HSE06 run on ordered Ge0.25Si0.75 [P3m1], under -1.5% of biaxial strain in the (0001) plane finished: calculated widest gap in the density of states around E_F = 0.962 eV, calculated electronic gap between occupied and empty levels = 0.962 eV